Simulation summary

compound	space group	method	V/N [Å^3/atom]
RuIr	Cmmm	DFT-PBEsol	14.2